1. tetragonal GeO$_{2}$(100) with a hexagonal V$_{2}$AlC(10$\bar{1}$0) overlayer: r2SCAN+rVV10 d$_{min}$ (film–substrate) 1.76 angstrom, interfacial dipole -1.40 eV